First-principles data

According to GGA-PBEsol, ordered Sc0.6In0.4N [C2/m] has a lattice constant a of 10.56 Å, a lattice constant b of 3.227 Å, a lattice constant c of 7.871 Å and a β of the conventional cell of 119.4 °.

At the GGA-PBE level, GeSi2O6 [C2] shows a lattice constant a of 8.807 Å, a lattice constant b of 5.005 Å and a lattice constant c of 5.576 Å.